Simulation summary

crystal & symmetry & method & calculated smallest direct gap [eV] \\
\hline
RbHS (rubidium hydrogen sulfide) & P21/m & HSEsol & 4.183 \\
Mg5ZnO6 & P-6m2 & HSE06 hybrid DFT & 4.623 \\